Crystal, Symmetry, Case, Theory, Remark, Result
NiGe2 (nickel digermanide), C2/m, -, LDA, -, density of states N(E) averaged over approximately EF ± 0.2 eV 0.337 states/eV per atom
Cr5Rh, P4/mmm, -, PBEsol+SOC, doubtful, density of states N(E) averaged over approximately EF ± 0.2 eV 0.929 states/eV per atom; maximum atom-resolved spin moment 1.987 Bohr magnetons; largest absolute orbital contribution to an atom's magnetic moment 0.030 Bohr magnetons
NbSnS3Se, P3m1, with the lattice vectors of NbPtS3Se, r2SCAN, -, density of states N(E) averaged over approximately EF ± 0.2 eV 0.344 states/eV per atom
BaIn6Si2, P4/mmm, -, PBEsol, -, density of states N(E) averaged over approximately EF ± 0.2 eV 0.481 states/eV per atom; elastic stiffness coefficient c11 47.61 GPa; elastic stiffness coefficient c12 52.26 GPa; elastic stiffness coefficient c13 41.42 GPa; elastic stiffness coefficient c33 60.85 GPa; elastic stiffness coefficient c44 16.18 GPa
CuGaTe2 (copper gallium telluride), Pm, +0.8% biaxial strain parallel to (001), rev-vdW-DF2, -, "density of states N(E) averaged over approximately EF ± 0.2 eV 0.069 states/eV per atom; strain energy 0.647 meV per atom; average in-plane normal stress (+ tensile, − compressive) 0.535 GPa"
6R-tantalum diselenide, -, uniaxially strained by +1% along [11-20], optB86b-vdW, -, density of states N(E) averaged over approximately EF ± 0.2 eV 0.640 states/eV per atom
Co4Ni, Immm, -, PBEsol, -, density of states N(E) averaged over approximately EF ± 0.2 eV 1.103 states/eV per atom; spin polarisation of the electronic states near the Fermi level -72.81 %; maximum atom-resolved spin moment 1.624 Bohr magnetons
LaPtSn2, P21/m, -, WC, -, density of states N(E) averaged over approximately EF ± 0.2 eV 0.370 states/eV per atom
Zr6C, P-31m, -, HSE06, -, density of states N(E) averaged over approximately EF ± 0.2 eV 0.492 states/eV per atom
BaSc2SnO6, P4/mmm, -, optB88-vdW, -, density of states N(E) averaged over approximately EF ± 0.2 eV 0.716 states/eV per atom
Mg2Sc2Co, I4/mmm, under an applied pressure of 8 GPa, LDA, doubtful, density of states N(E) averaged over approximately EF ± 0.2 eV 0.669 states/eV per atom
Pb2Se3, R-3c, -1% biaxial strain parallel to (0001), rev-vdW-DF2, -, "density of states N(E) averaged over approximately EF ± 0.2 eV 0.944 states/eV per atom; strain energy 0.908 meV per atom; average in-plane normal stress (+ tensile, − compressive) -0.402 GPa"